At the r2SCAN+rVV10 level, monoclinic Se<sub>4</sub>TaTi (space group P2/m, No. 10) shows an avg. Bader vol. (Ti) of 9.6 Å³, an avg. Bader vol. (Ta) of 13.3 Å³ and an avg. Bader vol. (Se) of 28.3 Å³.
According to r2SCAN+rVV10, AgCdBr4 (space group P2/m) has an avg. Bader vol. (Ag) of 18.0 Å³, an avg. Bader vol. (Cd) of 17.0 Å³ and an avg. Bader vol. (Br) of 33.2 Å³.
At the r2SCAN+U+rVV10 level, triclinic I<sub>6</sub>MnRbTl<sub>2</sub> (space group P1, No. 1) shows an avg. Bader vol. (Rb) of 30.4 Å³, an avg. Bader vol. (Tl) of 31.4 Å³, an avg. Bader vol. (Mn) of 15.2 Å³ and an avg. Bader vol. (I) of 50.4 Å³.
At the r²SCAN level, tetragonal Co<sub>2</sub>FeZn (space group P4/mmm, No. 123) shows an avg. Bader vol. (Fe) of 11.1 Å³, an avg. Bader vol. (Co) of 11.9 Å³ and an avg. Bader vol. (Zn) of 11.4 Å³.
According to r2SCAN+rVV10, trigonal BaBiCsI<sub>6</sub> (space group P312, No. 149) has an avg. Bader vol. (Cs) of 41.6 Å³, an avg. Bader vol. (Ba) of 30.0 Å³, an avg. Bader vol. (Bi) of 24.6 Å³ and an avg. Bader vol. (I) of 57.5 Å³.
At the r²SCAN level, trigonal AgF<sub>6</sub>NaRu (space group P-31c, No. 163) shows an avg. Bader vol. (Na) of 8.3 Å³, an avg. Bader vol. (Ag) of 20.3 Å³, an avg. Bader vol. (Ru) of 10.7 Å³ and an avg. Bader vol. (F) of 15.2 Å³.
According to r²SCAN, tetragonal Ga<sub>2</sub>IrLaRh (space group P4/nmm, No. 129) has an avg. Bader vol. (La) of 20.8 Å³, an avg. Bader vol. (Rh) of 19.9 Å³, an avg. Bader vol. (Ir) of 25.5 Å³ and an avg. Bader vol. (Ga) of 14.1 Å³.
At the r²SCAN level, tetragonal Cu<sub>3</sub>NiSb<sub>4</sub>Sr<sub>2</sub> (space group P-4m2, No. 115) shows an avg. Bader vol. (Sr) of 19.3 Å³, an avg. Bader vol. (Ni) of 16.7 Å³, an avg. Bader vol. (Cu) of 16.6 Å³ and an avg. Bader vol. (Sb) of 28.8 Å³.
According to r²SCAN, hexagonal Mn<sub>12</sub>P<sub>7</sub>Ti<sub>2</sub> (space group P-6, No. 174) has an avg. Bader vol. (Ti) of 10.4 Å³, an avg. Bader vol. (Mn) of 10.5 Å³ and an avg. Bader vol. (P) of 16.5 Å³.
At the r²SCAN level, tetragonal PtRuY<sub>2</sub> (space group P4/mmm, No. 123) shows an avg. Bader vol. (Y) of 14.3 Å³, an avg. Bader vol. (Ru) of 25.4 Å³ and an avg. Bader vol. (Pt) of 27.1 Å³.
According to r²SCAN, Ta4Ni4Ir5 (space group I4/m) has an avg. Bader vol. (Ta) of 12.2 Å³, an avg. Bader vol. (Ni) of 12.0 Å³ and an avg. Bader vol. (Ir) of 17.7 Å³.
At the r2SCAN+rVV10 level, La4RhPtTe2 (space group P2/m) shows an avg. Bader vol. (La) of 23.3 Å³, an avg. Bader vol. (Rh) of 32.1 Å³, an avg. Bader vol. (Pt) of 34.2 Å³ and an avg. Bader vol. (Te) of 41.5 Å³.
At the r2SCAN+U+rVV10 level, rhombohedral FTi (space group R-3m, No. 166) shows an avg. Bader vol. (Ti) of 13.7 Å³ and an avg. Bader vol. (F) of 13.1 Å³.
At the r²SCAN level, orthorhombic LaScSi<sub>4</sub> (space group Pbam, No. 55) shows an avg. Bader vol. (La) of 22.6 Å³, an avg. Bader vol. (Sc) of 11.2 Å³ and an avg. Bader vol. (Si) of 20.9 Å³.
According to r²SCAN, monoclinic NiRhSc<sub>3</sub> (space group P2<sub>1</sub>/m, No. 11) has an avg. Bader vol. (Sc) of 12.4 Å³, an avg. Bader vol. (Ni) of 21.0 Å³ and an avg. Bader vol. (Rh) of 34.6 Å³.
At the r²SCAN level, orthorhombic IrPt<sub>2</sub>V<sub>3</sub> (space group Imma, No. 74) shows an avg. Bader vol. (V) of 9.6 Å³, an avg. Bader vol. (Ir) of 18.3 Å³ and an avg. Bader vol. (Pt) of 18.5 Å³.
At the r²SCAN level, tetragonal In<sub>2</sub>Mg<sub>6</sub>Sn (space group P4<sub>2</sub>/mnm, No. 136) shows an avg. Bader vol. (Mg) of 11.9 Å³, an avg. Bader vol. (In) of 46.2 Å³ and an avg. Bader vol. (Sn) of 41.3 Å³.
At the r²SCAN level, tetragonal BiTi<sub>2</sub> (space group I4/mmm, No. 139) shows an avg. Bader vol. (Ti) of 14.7 Å³ and an avg. Bader vol. (Bi) of 35.3 Å³.
According to r²SCAN, BaRh12B6 (space group R-3m) has an avg. Bader vol. (Ba) of 22.6 Å³, an avg. Bader vol. (Rh) of 14.7 Å³ and an avg. Bader vol. (B) of 7.5 Å³.
At the r²SCAN level, BaCa6Mg2 (space group P4/mmm) shows an avg. Bader vol. (Ba) of 38.6 Å³, an avg. Bader vol. (Ca) of 36.1 Å³ and an avg. Bader vol. (Mg) of 63.5 Å³.
At the r²SCAN level, tetragonal Co<sub>4</sub>GaMn<sub>15</sub> (space group P4/mmm, No. 123) shows an avg. Bader vol. (Mn) of 12.8 Å³, an avg. Bader vol. (Co) of 14.2 Å³ and an avg. Bader vol. (Ga) of 16.1 Å³.
At the r2SCAN+rVV10 level, Rb2MnNp2S6 (space group C2/m) shows an avg. Bader vol. (Rb) of 28.3 Å³, an avg. Bader vol. (Mn) of 12.4 Å³, an avg. Bader vol. (Np) of 19.0 Å³ and an avg. Bader vol. (S) of 31.8 Å³.
At the r²SCAN level, γ-HZr shows an avg. Bader vol. (Zr) of 19.2 Å³ and an avg. Bader vol. (H) of 6.9 Å³.
According to r²SCAN, hexagonal MgN<sub>3</sub>Ta<sub>2</sub> (space group P6<sub>3</sub>/mcm, No. 193) has an avg. Bader vol. (Mg) of 4.3 Å³, an avg. Bader vol. (Ta) of 11.1 Å³ and an avg. Bader vol. (N) of 11.6 Å³.